Simulation summary

MACE-MPA-0 (machine-learned potential) run on Sc2PbHfO6 (space group R3), neutral Hf on the Pb site, 40-atom supercell, referenced to the pure elements finished: defect formation energy = -4.09 eV
PET-OMAD-S (machine-learned potential) run on WNi7 (space group P-6m2), neutral Ni vacancy (site 3 of 3), 24-atom supercell, W-rich conditions finished: defect formation energy = 1.85 eV
r2SCAN run on MgGaAlO4 (space group Cm), neutral O vacancy (site 3 of 6), 28-atom supercell finished: mean outward shift of the defect site's first shell of neighbours = -0.060 Å, largest shift of a host atom = 0.564 Å
SevenNet-l3i5 (machine-learned potential) run on ZrIrAs (space group Imm2) finished: bulk modulus = 160 GPa
HISS+SOC run on ZrSnS3Se (space group Pmn21), sheet, 1 layer finished: calculated smallest direct gap = 1.948 eV
sX-LDA run on cadmium(II) sulfide (space group R3m), S-site P (site 3 of 3), 1 out of 12 (remark: doubtful: a hybrid seldom loses a moment, so this one has probably kept a false state from its start) finished: calculated widest gap near the Fermi level = 1.373 eV, calculated gap between filled and empty levels = 0.000 eV, net spin moment of the cell = 0.000 μB, largest spin moment on one atom = 0.000 μB [experiment: undoped CdS (hexagonal): band gap 2.5 eV (direct, bulk)]
r2SCAN+SOC run on Mo2CSi (space group P-6m2), neutral Si vacancy, 36-atom supercell, referenced to the pure elements finished: defect formation energy = 1.51 eV
LDA run on Mg2ZnV2O8 (space group C2/m) finished: hole mass (harmonic mean over directions) = 1.500 m_e, energy of mixing from Mg3V2O8 and Zn3V2O8 in the R-3m structure = -1.806 meV/atom